r2SCAN+rVV10 predicts that an Al atom (bonded to 2 C and Cl, and to O of the surface) of intact adsorbed AlMe2Cl on amorphous Al2O3 with 7.2 OH per nm² (coverage 0.90 per nm²) (remark: one small patch, and a learned potential made the glass; the surface is metastable, as it has a lower form; a bond of the surface opens) has a shortest bond length Al-C of 1.95 Å, a longest bond length Al-C of 1.96 Å, a bond length Al-Cl of 2.24 Å, a bond length Al-O (to the surface) of 1.84 Å and a height above the adsorbate-free surface's top heavy atom of 1.0 Å.
r2SCAN+rVV10 gives an Al atom (in C2H6Al; bonded to 2 C, and to 2 O of the surface) of reacted AlMe3 (split into C2H6Al (on O) and CH3 (on Si)) on dried amorphous SiO2, with strained, exposed Si and 1.4 free OH per nm² (coverage 0.69 per nm²) (remark: one small patch, and a learned potential made the glass; the surface is metastable, as it has a lower form; other products may be lower) a shortest bond length Al-C of 1.93 Å, a longest bond length Al-C of 1.95 Å, a shortest bond length Al-O (to the surface) of 1.73 Å, a longest bond length Al-O (to the surface) of 2.11 Å and a height above the adsorbate-free surface's top heavy atom of -0.6 Å.